Computed values

compound & symmetry & theory & result \\
\hline
Sr2CrRuO6 & Fm-3m & r²SCAN+U & D$_{calc}$ 5.98 g/cm³; energy above the lowest-energy combination of other phases -67 meV atom⁻¹ \\
C2H7As & Cmc21 & r²SCAN+D4 & formation enthalpy -0.1 eV per atom \\